Calculated properties

Crystal, Space group, System, Theory, Result
FeNbSe4, P-6m2, -, LDA, magnetization M 0.3 μB per atom
NbMnC, Pnc2, +3.6% uniaxial strain along [001], PBEsol, maximum first-shell C–neighbour separation r_max 2.143 Å; ⟨ε_⊥⟩ -0.829 %